Simulation summary

* LaRh4In6 (I-42m), (100) surface, 10.3 Å film: r2SCAN+SOC density of electronic states g(E) within roughly 0.2 eV on either side of the Fermi level 0.636 states/eV per atom
* CaZrP (P4/nmm), (100) surface, 14.4 Å film: DFT-LDA density of electronic states g(E) within roughly 0.2 eV on either side of the Fermi level 0.648 states/eV per atom
* GaAgCa2N (P21/m), (001) facet, 7.4 Å thick film: r2SCAN meta-GGA density of electronic states g(E) within roughly 0.2 eV on either side of the Fermi level 0.289 states/eV per atom
* Ga2AgLa8 (C2/m), (010) facet, 7.7 Å thick film: r2SCAN meta-GGA density of electronic states g(E) within roughly 0.2 eV on either side of the Fermi level 1.142 states/eV per atom